With r²SCAN molecular dynamics, we obtain for one impact of a neutral 25 eV Ar atom on Si(100)-(2×1), with one H on each dimer atom, after adding 5.1 HCl per nm² (incident along the normal, aimed at a point 0.1 Å from the highest Si atom, on a line that passes 1.65 Å from Cl 1.1 Å above the top and 0.10 Å from Si at the top, slab at 0 K, depths below the host's highest atom, negative above it) (remark: one trajectory, not a mean) a kinetic energy of the slab (at 45.7 fs) of 14.02 eV, a kinetic energy of the slab (at 69.9 fs) of 13.16 eV, a kinetic energy of the slab (at 92.1 fs) of 8.40 eV, a kinetic energy of the slab (at 132.6 fs) of 5.16 eV and a kinetic energy of the slab (at 580.8 fs) of 3.18 eV.